Crystal, Space group, Case, Method, N K-edge energy at the first inflection point (full core hole) [eV], Position of the lowest-energy peak in the nitrogen K-edge X-ray absorption spectrum calculated with a full 1s core hole [eV], Absorption cross-section at the first N K-edge peak with a full core hole [Mb], Position of the nitrogen K-edge absorption maximum in the full core-hole (FCH) approximation [eV]
CsNO₃, Pmmn, "element: N, hole: whole", "r²SCAN, with a whole hole", 404.4, 404.7, 6.420, 404.7